At the revTPSS level, stumpflite (PtSb) (biaxial ε∥ = +2%, (11-20) plane) shows an electronic DOS in a window of about ±0.2 eV centered on the Fermi energy of 0.504 states/eV per atom.